[B3LYP-D4/C-PCM] first intermediate in the aqueous oxidation of the Ge-Ge bond of GeH(GeH3)(OH)-GeH3 (a cluster model of germanium) by H2SO5, 3 further explicit waters, etchant at 1 mol/L, its parts already together, multistep oxidation; at this point: adduct: Ge-Ge distance (bond to the leaving group) = 2.441 Å
[B3LYP-D4/C-PCM] third transition state in the aqueous cleavage of the Ge-Ge bond of GeH2(OH)-GeH3 (a cluster model of germanium) by water (helped by NH3), 3 further explicit waters, etchant at 1 mol/L, associative path; at this point: H transfer: Ge-Ge distance (bond to the leaving group) = 4.162 Å, magnitude of the imaginary frequency = 1374 cm-1